Relaxed structures from a DFT study of atomic Cl adsorbed on Al/Rh-terminated RhAl(110) precovered with 8.9 O per nm²

They can include metastable forms and reference structures, such as a clean host or a free molecule. Learned potentials proposed many of the starting structures, and made any amorphous part.

A slab (Al32ClO9Rh32), relaxed in rev-vdW-DF2 with the first 32 atoms held:
74
Lattice="10.3569 0 0 -3.4523 9.7646 0 0 0 22.5" pbc="T T F"
Rh 0.863 1.221 6
Al 3.452 1.221 6
Rh 6.042 1.221 6
Al 8.631 1.221 6
Al 0 3.662 6
Rh 2.589 3.662 6
Al 5.178 3.662 6
Rh 7.768 3.662 6
Rh -0.863 6.103 6
Al 1.726 6.103 6
Rh 4.315 6.103 6
Al 6.905 6.103 6
Al -1.726 8.544 6
Rh 0.863 8.544 6
Al 3.452 8.544 6
Rh 6.042 8.544 6
Al 0 0 8.114
Rh 2.589 0 8.114
Al 5.178 0 8.114
Rh 7.768 0 8.114
Rh -0.863 2.441 8.114
Al 1.726 2.441 8.114
Rh 4.315 2.441 8.114
Al 6.905 2.441 8.114
Al -1.726 4.882 8.114
Rh 0.863 4.882 8.114
Al 3.452 4.882 8.114
Rh 6.042 4.882 8.114
Rh -2.589 7.324 8.114
Al 0 7.324 8.114
Rh 2.589 7.324 8.114
Al 5.179 7.324 8.114
Rh 6.049 1.232 10.124
Rh 0.855 8.533 10.124
Rh 0.873 1.213 10.223
Al 3.46 1.215 10.203
Al 8.636 1.211 10.214
Al 0.005 3.658 10.196
Rh 2.599 3.655 10.223
Al 5.182 3.665 10.23
Rh 7.772 3.66 10.224
Rh -0.86 6.099 10.224
Al 1.737 6.101 10.214
Rh 4.299 6.104 10.21
Al 6.91 6.099 10.213
Al -1.728 8.539 10.23
Al 3.471 8.531 10.183
Rh 6.035 8.559 10.21
Rh 7.602 0.057 12.106
Rh -0.845 2.431 12.12
Rh 4.373 2.36 12.137
Rh 0.878 4.868 12.12
Rh 2.481 7.461 12.107
Rh -0.768 9.737 12.137
Rh 6.053 4.91 12.161
Rh 7.745 7.303 12.161
Al 1.797 2.391 12.624
Al 6.93 2.555 12.584
Al 3.449 4.963 12.588
Al -0.098 7.261 12.584
Al 6.827 9.74 12.588
Al 8.618 4.891 12.692
O 5.981 1.224 13.31
O 0.84 8.6 13.31
O 0.61 1.364 13.486
O 2.371 3.852 13.486
Al 4.903 7.518 13.542
O 8.116 3.426 13.584
O 4.697 5.789 13.594
O -0.526 5.854 13.584
O 6.464 8.288 13.595
O 3.55 8.474 14.053
Al 2.092 9.506 14.234
Cl 4.903 0.194 16.18

A slab (Al32ClO9Rh32), relaxed in rev-vdW-DF2 with the first 32 atoms held:
74
Lattice="10.3569 0 0 -3.4523 9.7646 0 0 0 22.5" pbc="T T F"
Rh 0.863 1.221 6
Al 3.452 1.221 6
Rh 6.042 1.221 6
Al 8.631 1.221 6
Al 0 3.662 6
Rh 2.589 3.662 6
Al 5.178 3.662 6
Rh 7.768 3.662 6
Rh -0.863 6.103 6
Al 1.726 6.103 6
Rh 4.315 6.103 6
Al 6.905 6.103 6
Al -1.726 8.544 6
Rh 0.863 8.544 6
Al 3.452 8.544 6
Rh 6.042 8.544 6
Al 0 0 8.114
Rh 2.589 0 8.114
Al 5.178 0 8.114
Rh 7.768 0 8.114
Rh -0.863 2.441 8.114
Al 1.726 2.441 8.114
Rh 4.315 2.441 8.114
Al 6.905 2.441 8.114
Al -1.726 4.882 8.114
Rh 0.863 4.882 8.114
Al 3.452 4.882 8.114
Rh 6.042 4.882 8.114
Rh -2.589 7.324 8.114
Al 0 7.324 8.114
Rh 2.589 7.324 8.114
Al 5.179 7.324 8.114
Rh 6.05 1.233 10.138
Rh 0.871 1.23 10.193
Al 3.468 1.191 10.203
Al 8.644 1.237 10.184
Rh 2.612 3.625 10.206
Al 0.023 3.69 10.237
Al 5.185 3.664 10.242
Rh 7.774 3.678 10.228
Rh -0.898 6.121 10.218
Al 1.721 6.076 10.192
Rh 4.321 6.088 10.155
Al 6.877 6.108 10.219
Al -1.748 8.547 10.234
Rh 0.837 8.535 10.188
Al 3.442 8.526 10.209
Rh 6.03 8.57 10.181
Rh 2.59 0.008 12.128
Rh 7.713 0.051 12.077
Rh 4.386 2.342 12.101
Rh -0.837 2.437 12.135
Rh 2.59 7.257 12.103
Rh 7.665 7.339 12.125
Rh 0.933 4.926 12.199
Rh 5.993 4.922 12.162
Al 6.828 9.712 12.549
Al 1.781 2.505 12.643
Al 6.909 2.528 12.564
Al -1.688 4.906 12.672
Al -0.047 7.307 12.78
O 6.037 1.209 13.422
O 0.757 1.268 13.431
Al 3.223 4.832 13.359
O 8.055 3.48 13.551
O -1.385 6.415 13.576
O 6.231 8.368 13.582
O 0.418 8.812 13.644
O 3.149 3.094 13.661
O 4.691 5.764 13.694
Al 4.7 7.536 13.67
Al 2.102 9.303 13.652
O 3.288 8.259 14.406
Cl 1.428 5.39 14.659

A slab (Al32O9Rh32), relaxed in rev-vdW-DF2 with the first 32 atoms held:
73
Lattice="10.3569 0 0 -3.4523 9.7646 0 0 0 22.5" pbc="T T F"
Rh 0.863 1.221 6
Al 3.452 1.221 6
Rh 6.042 1.221 6
Al 8.631 1.221 6
Al 0 3.662 6
Rh 2.589 3.662 6
Al 5.178 3.662 6
Rh 7.768 3.662 6
Rh -0.863 6.103 6
Al 1.726 6.103 6
Rh 4.315 6.103 6
Al 6.905 6.103 6
Al -1.726 8.544 6
Rh 0.863 8.544 6
Al 3.452 8.544 6
Rh 6.042 8.544 6
Al 0 0 8.114
Rh 2.589 0 8.114
Al 5.178 0 8.114
Rh 7.768 0 8.114
Rh -0.863 2.441 8.114
Al 1.726 2.441 8.114
Rh 4.315 2.441 8.114
Al 6.905 2.441 8.114
Al -1.726 4.882 8.114
Rh 0.863 4.882 8.114
Al 3.452 4.882 8.114
Rh 6.042 4.882 8.114
Rh -2.589 7.324 8.114
Al 0 7.324 8.114
Rh 2.589 7.324 8.114
Al 5.179 7.324 8.114
Rh 0.865 1.22 10.211
Al 3.45 1.222 10.226
Rh 6.024 1.245 10.177
Al 8.628 1.217 10.196
Al 0 3.661 10.205
Rh 2.59 3.66 10.211
Al 5.179 3.662 10.232
Rh 7.767 3.664 10.212
Rh -0.865 6.103 10.212
Al 1.729 6.107 10.196
Rh 4.332 6.08 10.177
Al 6.907 6.101 10.226
Al -1.727 8.544 10.232
Al 3.452 8.545 10.164
Rh 6.069 8.536 10.177
Rh 0.834 8.552 10.177
Rh 9.483 2.425 12.123
Rh 0.875 4.898 12.124
Rh 2.612 7.355 12.077
Rh 4.293 9.733 12.076
Rh 2.597 0.009 12.158
Rh 4.309 2.431 12.158
Rh 6.047 4.895 12.159
Rh 7.758 7.314 12.159
Al 1.727 2.44 12.594
Al 6.876 2.364 12.641
Al 8.629 4.883 12.595
Al 3.481 4.962 12.641
Al 0.064 7.377 12.64
Al 6.839 9.711 12.641
O 0.658 1.333 13.504
O 7.952 3.498 13.503
O 2.416 3.817 13.504
O -0.649 5.984 13.503
O 5.658 1.492 13.64
O 4.699 5.832 13.641
Al 4.808 7.585 13.639
O 6.424 8.272 13.641
O 0.48 8.815 13.64
Al 2.095 9.504 13.638
O 3.451 8.544 14.251
